Calculations on substitutional Si on the In site in Au5InGe (gold indium germanide) in P4/mmm (site fraction 1/4) with PET-OMat-S (machine-learned potential) yield a substitution energy of 0.82 eV.
With LDA, we obtain for the (0 0 1) surface plane of Zr6N2O in Pnnm (14.6 Å thin film) a work function of 3.26 eV.
With EAM (force field), we obtain for the (0 0 1) surface plane of intermetallic Fe2Pd8Al in C2/m (5.8 Å thin film) a surface energy γ of 1.93 J m-2.
Calculations on K substituting for Na in NaLi2LaBi2 in C2/m (1 in 4) with HSE06 yield a calculated largest gap near EF of 0.503 eV and a calculated highest occupied to lowest unoccupied eigenvalue gap of 0.503 eV.
With PBEsol, we obtain for YScTi2V2Ir4 in C222 (remark: doubtful: it relaxed to a cell whose proportions differ from the given one's by over 8%) a bulk modulus B of 175 GPa.
With mBEEF, we obtain for RbCsBr2F2 in Cmcm (remark: doubtful: it includes the strain energy of another functional's geometry) a formation energy from the elements of -2.03 eV per atom.
With PBEsol, we obtain for intermetallic MnCu2Ga3 in P4/mmm a magnetic moment of 0.41 Bohr magnetons per atom.
With HSE06, we obtain for a two-dimensional structure of ordered MoSe1.5Te0.5 a calculated largest gap near EF of 1.848 eV and a calculated highest occupied to lowest unoccupied eigenvalue gap of 1.848 eV.
With HSE06, we obtain for Ag3CaSrBaO6 in Cm a formation energy from the elements of -1.36 eV per atom.
Calculations on Nb3Te4 in P63/m with r2SCAN+SOC yield a density of states within about 0.4 eV of the Fermi energy of 0.411 states/eV per atom.
Calculations on Na3Sr2CaSb2Bi in Amm2 with AM05 (remark: doubtful: it includes the strain energy of another functional's geometry) yield a formation energy from the elements of -0.82 eV per atom.
Calculations on the (1 1 0) surface plane of intermetallic SrCa2Zn3 in P4/mmm (10.4 Å thin film) with MACE-MPA-0 (machine-learned potential) yield a surface energy γ of 0.52 J m-2.
With OFR2, we obtain for substitutional In on the Hf site in OII-HfO2 (site fraction 1/8) (remark: doubtful: the moment doesn't fit the electron count, so bands are partly filled on this k-mesh) a net μ_spin per cell of 0.580 Bohr magnetons and a largest single-site spin moment (m_max) of 0.059 Bohr magnetons.
Calculations on the neutral Ca self-interstitial in CaPt3B (calcium platinum boride) in P-31m (30-atom supercell, referenced to the pure elements) with HSE06 (remark: doubtful: it includes the strain energy of another functional's geometry) yield a defect formation energy of 4.31 eV.
Calculations on the (1 0 0) surface plane of intermetallic Sc2Ni2In in P4/mbm (7.1 Å thin film) with LDA (remark: doubtful: it includes the strain energy of another functional's geometry) yield a surface energy γ of 1.78 J m-2.
With r2SCAN+SOC, we obtain for substitutional Si on the As site (site 2 of 3) in AlIn5N3As3 in Cm (site fraction 1/9) (remark: doubtful: it includes the strain energy of another functional's geometry) a substitution energy of 1.64 eV.
Calculations on the (0 0 1) surface plane of intermetallic FeNi2 in Cmcm (3.5 Å thin film) with PBEsol yield a work function of 4.81 eV.
Calculations on Mn4Fe3NiGe4 (manganese iron nickel germanide) in Imm2 with PBEsol yield a magnetic moment of 0.96 Bohr magnetons per atom.
With r2SCAN, we obtain for the (100) surface of Ti4Fe in I4/m (14.1 Å film) a mean distance to the closest neighbouring atom of 2.496 Å, a slab thickness between the outermost nuclei of 13.17 Å and a shortest nearest-neighbor distance of 2.391 Å.
With PBEsol, we obtain for intermetallic RhNi7 in Fm-3m a lattice parameter along the a axis of 7.036 Å.
Calculations on intermetallic Ni2Ag2Cu2Al9 in P3m1 with optPBE-vdW yield a density of states within about 0.4 eV of the Fermi energy of 0.239 states/eV per atom.
With PBEsol, we obtain for the (11-20) surface plane of intermetallic IrCo2 in P-6m2 (3.9 Å thin film) (remark: not the ground state) a magnetic moment of 1.27 Bohr magnetons per atom.
With PBEsol, we obtain for Ge substituting for C in ZnCN2 in C2 (1 in 8) a substitution energy of 3.08 eV.
Calculations on S substituting for Se (site 3 of 3) in Ti5Se8 in C2/m (1 in 16) with r2SCAN yield a density of states within about 0.4 eV of the Fermi energy of 0.648 states/eV per atom.
Calculations on Mg substituting for La in LaCuO3 in R-3c (25% Mg) with PBEsol+DMFT yield a max. long-lived d moment (PM state) of 0.107 Bohr magnetons and a largest instantaneous d-shell magnetic moment of 0.935 Bohr magnetons.
With MS-PBEl, we obtain for a neutral F vacancy in Rb2MgMnF6 (rubidium magnesium manganese fluoride) in Fm-3m (40-atom simulation cell) a net μ_spin per cell of 19 Bohr magnetons and a largest single-site spin moment (m_max) of 4.625 Bohr magnetons.
Calculations on SrAs (strontium arsenide) in P-6m2 with optB88-vdW (remark: doubtful) yield a density of states within about 0.2 eV of the Fermi energy of 0.043 states/eV per atom.
Calculations on a neutral N vacancy (site 3 of 4) in AlB6N7 in C2 (56-atom cell) with r2SCAN+D3(BJ) yield a net μ_spin per cell of 1 Bohr magnetons and a largest single-site spin moment (m_max) of 0.100 Bohr magnetons.
With BEEF-vdW, we obtain for the (1 1 0) surface plane of intermetallic TiVFeCo in F-43m (8.2 Å thin film) a density of states within about 0.2 eV of the Fermi energy of 0.961 states/eV per atom, a spin polarization near the Fermi level of 29.82 % and a largest single-site spin moment (m_max) of 1.019 Bohr magnetons.
Calculations on the (1 1 0) surface plane of intermetallic Co4Zn in I4/m (11.8 Å thin film) with HSE06 (remark: doubtful: the run may have ended in a false, metastable or unconverged electronic or spin state) yield a work function of 3.76 eV.
With r2SCAN, we obtain for the (10-10) surface of Y3ZnAl2 in P-3m1 (4.4 Å film) a work function of 3.24 eV.
With rVV10, we obtain for a neutral Ti-on-Mo antisite defect (next to 1 Se and 5 Te) in Mo3TiSe3Te5 in P1 (24-atom simulation cell) (remark: doubtful: it relaxed to a cell whose proportions differ from the given one's by over 8%) a density of states within about 0.4 eV of the Fermi energy of 0.690 states/eV per atom.